process e⁻ + SnH3(NiPr2) → SnH3⁻ + NiPr2 (DEA, gas phase)
functional: r2SCAN-D4//ωB97X-D3(BJ)
remark: not checked against measurements
0 K thermochemical threshold energy: 0.34 eV

amorphous InGaZnO4, O atom (neighbours Ga at 1.80 Å (which has 4 O), Zn at 1.86 Å (4 O), In at 2.18 Å (6 O); 2.37 Å from the defect) at interstitial H (charge 0; as H on metal; nearest metals Zn at 1.9 Å, In at 2.7 Å, Ga at 2.9 Å, Ga at 3.2 Å and In at 3.2 Å)
functional: LAK on r2SCAN geometries
remark: a learned potential made the glass; the structure isn't a minimum in HSE06; this form is never the stable one in HSE06
s-channel spin population in the atom's projector augmented-wave sphere: 0.005 electrons
p-electron spin moment of the atom within its PAW sphere: 0.134 electrons

gaseous Sn(OH), name: hydroxotin
functional: B2GP-PLYP-D3(BJ)//ωB97X-D3(BJ)
remark: not checked against measurements
vertical ionization energy: 6.83 eV
adiabatic ionization energy (AIE): 6.66 eV
E(neutral) − E(anion) with both at the neutral equilibrium geometry: 0.69 eV
EA (adiabatic): 0.79 eV
VDE of the anion: 0.85 eV

Si(111) capped by a monolayer of H, one on each topmost Si, etch step (*Si)3SiH + F2(g) → (*Si)2SiHF + *SiF (F2 breaking the Si-Si back bond), 1.15 nm² slab cell
functional: r2SCAN+rVV10
ZPVE correction to ΔE_rxn (product relative to separated reactants): 0.08 eV

periodic (100) heterostructure of rutile-structured TiO2 and ZrO2, layer thicknesses of 5 and 1 cation planes, stress-free P2 structure
functional: DFT (PBEsol)
remark: not checked against measurements; the rutile cell can't hold a distortion that may lower it
wavenumber of the lowest-lying optic mode at the Brillouin-zone centre (36-atom cell, no LO–TO splitting): 48 cm^-1
highest zone-centre optical phonon frequency in the 36-atom cell without LO-TO splitting: 800 cm^-1

Al(CH3)2ClI* + Cu* → Al(CH3)ClI* + Cu(CH3)* on Al-terminated θ-CuAl2(001)
functional: rev-vdW-DF2
remark: this method missed its lab check; the surface itself rearranges; the path may rise further; only an estimate, as no saddle converged
reaction barrier referenced to the separately adsorbed reactants: 0.44 eV

In–N bond oxidation in In(OH)2(H2O)-NH2 (InN cluster model) by aqueous Br2, explicit solvation by 3 extra waters, 1 molar etchant, oxidation in more than one elementary step
functional: ωB97M-V/SMD//B3LYP-D4
remark: this method missed its lab check; rough, as its top isn't a saddle; the metal has fewer neighbors than in many solids, so may react far more easily than its film; the metal may hold too few waters; ωB97M-V's barriers on metals are below measured ones
gas-phase electronic energy component of the Gibbs free energy of activation at 25 °C: -115.1 kJ/mol
continuum solvation contribution to ΔG‡ at 25 °C: 113.6 kJ/mol
zero-point energy contribution to the Gibbs free energy of activation at 25 °C: 6.5 kJ/mol
thermal enthalpy term in the activation free energy at 25 °C: -5.0 kJ/mol
entropy correction (-TΔS) to the Gibbs activation energy at 25 °C: 65.8 kJ/mol

CoSi2 in Fm-3m, freestanding (111) thin film (t = 1.23 nm), 12 atomic layers, Si termination top and bottom, bulk-truncated d_12(Si–Co) = 0.77 Å, ordered H adatoms (8.2 nm⁻²) on the top face only, 300 K, I ∥ [10-1]
functional: PBEsol on rescaled r2SCAN geometries
remark: not checked against measurements
ballistic conductance per unit width for a Fermi level shift of -0.2 eV: 11.4 G₀/nm
ballistic conductance per unit width for a Fermi level shift of -0.1 eV: 11.7 G₀/nm
ballistic conductance per unit width for a Fermi level shift of +0.1 eV: 10.1 G₀/nm
ballistic conductance per unit width for a Fermi level shift of +0.2 eV: 9.34 G₀/nm

the reactant complex of the gas-phase abstraction Rh(C2H4)2(acac) + OH → Rh(CH3C(O)CHC(CH2)O)(C2H4)2 + H2O, doublet; acac: acetylacetonate
functional: PW6B95-D3(BJ)//ωB97X-D3(BJ)
remark: not checked against measurements
ΔH_298 with respect to the isolated reactants: -106.3 kJ/mol

Ir(111), with a quarter layer of O in fcc hollows (2×2), Pt atom (in C9H15Pt; bonded to 8 C) of the adsorbed product of the step Pt(MeCp)Me3 → C9H15Pt* + H* (Pt(MeCp)Me3 dissociates at a C-H bond of the ring's methyl), coverage 0.98 per nm²
functional: r2SCAN on r2SCAN+rVV10 geometries
remark: the product may have lower forms
ground-state QTAIM charge of Pt: 0.49 e
Bader charge of Pt with the core hole (hole charge included): 0.45 e
ΔN_Bader of the adsorbate (core-hole state minus ground state, overestimates charge transfer): 0.80

OH-terminated β-Ga2O3(010) with 5.8 terminal and 5.8 bridging hydroxyls per nm², surface O atom (bonded to H and Ga, and to Hf of the adsorbate; 0.3 Å below the adsorbate-free surface's top heavy atom; one of 2 alike) beside the adsorbed product of the step O-H* + HfCl4 → O-HfCl3* + HCl, surface coverage 0.73 nm⁻²
functional: r2SCAN ΔSCF on r2SCAN+rVV10 geometries
remark: its lab check passed, but had no case like this; the product may have lower forms
oxygen 1s ionisation energy referred to the adsorbate-free surface's vacuum level after calibration against a single measured line: 537.58 eV
XPS chemical shift of O 1s from the substrate component: 1.84 eV
initial-state O 1s chemical shift referenced to the substrate signal: 0.97 eV
O 1s XPS shift due to final-state effects, measured from the substrate's own peak: 0.87 eV

beta-Si3N4 (0001) with 6.0 OH and 6.0 NH groups per nm², reaction O-H* + HfCp2Me2 → O-Hf(C5H5)2Me* + CH4 (HfCp2Me2 = bis(cyclopentadienyl)dimethylhafnium), in-plane cell area 1.50 nm²
functional: rev-vdW-DF2//r2SCAN+rVV10
remark: r2SCAN+rVV10 missed its lab check on barriers; the slab has a lower form
E_TS − E_IS, with the adsorbed state as initial state (IS): 0.36 eV
TS energy relative to separated reactants: -0.22 eV

otherwise hydrogen-passivated GaN(0001) with an in-plane strain of +1.5%, reaction NH3(g) + CH3* → NH2* + CH4(g) (exchange with a surface group; the molecule's H atom bonds to the surface group's C atom, and the rest of the molecule stays on the surface) at a surface Ga atom, 0.75 ML H coverage, H on an adjacent Ga, 1.08 nm² surface cell
functional: r2SCAN+rVV10
d(H–C) at the TS (bond formed): 1.27 Å
d(N–H) at the TS (bond cleaved): 1.55 Å
d(Ga–C) at the TS (bond cleaved): 2.24 Å
lower bound on ν‡ (imaginary mode, absolute value): 849 cm^-1

gas-phase reaction Ag(NEtMe) → Ag + NEtMe
functional: CCSD(T)//PBE0-D3(BJ)
remark: not checked against measurements
reaction enthalpy for bond cleavage at 298 K: 132.1 kJ/mol

a Si vacancy near the interface of SiO2 on 4H-SiC(11-20), 6.8 Å into the 4H-SiC from interface 2, at a site bonded to 4 C
functional: r2SCAN meta-GGA
remark: one site in one model; the same calculation in HSE06 missed its lab check
E(-1/-2) − E_V in terms of the 4H-SiC valence band edge: 2.08 eV
E(-2/-3) − E_V in terms of the 4H-SiC valence band edge: 2.35 eV

vacant O site in amorphous In–Zn oxide (In:Zn = 2:1), average over samples
functional: DD-PBE0 + transition-state theory with r2SCAN prefactors
remark: a learned potential made the glass; not checked against measurements
E_a of defect diffusion in charge state +2, 100–400 °C: 1.13 eV